We ran r²SCAN+rVV10 on the WHfMn2O8 (010) surface in Cmmm, No. 65 (7.0 Å film) (remark: not the ground state) and found that its calculated Eg is 1.1 eV.
We ran HISS on LaCuO3 in Pbcm and found that its calculated Eg is 3.1 eV.
When the ThSi2-type YSi2 (110) surface in I41/amd, No. 141 (13.8 Å film) is calculated with HISS, the calculated Eg is 0.0 eV. Experiment gives bulk YSi2 (phase not stated) a band gap of 0 eV (metallic, no gap).
We ran r²SCAN+rVV10 on the SnPd6Mg5 (001) surface in P2/m, No. 10 (19.9 Å film) and found that its calculated Eg is 0.0 eV.